Simulation summary

compound  symmetry  system  method  remark  result
galena (lead sulphide)  -  neutral sulfur on the lead site, 32-atom host supercell  r²SCAN+rVV10  -  largest spin moment on one atom 0.589 μB
TiSe (titanium monoselenide)  -  (001) film, ca. 9 Å thick, outermost selenium exchanged for boron  PBE  -  net magnetic moment 0.1 μB/atom
WRu3O8  P2/m  neutral C interstitial, 24-atom cell  AM05  -  density of states within about 0.4 eV of the Fermi level 0.487 states/eV per atom
Sn₂CGe  Pmn2₁, #31  (100)-oriented surface, film thickness 3.9 Å  LDA  -  ionization energy 4.8 eV
InGaPAs  R3m  neutral Ga vacancy, 28-atom cell  WC  doubtful  net spin moment of the cell 0.000 μB; largest spin moment on one atom 0.000 μB
WTi₃O₈  Cmmm, #65  hafnium dopant on a titanium site (site 1 of 2), 1 out of 6  PBE  -  density of states within about 0.4 eV of the Fermi level 0.461 states/eV per atom
Sr₂FeO₄  -  (001) film, with a thickness of about 12 Å, orientation given in the ordered crystal's own axes  PBEsol  -  net magnetic moment 0.5 μB/atom
PdTiMoS6  Cm  -  PBE+D3(BJ)  -  formation energy -0.8 eV/atom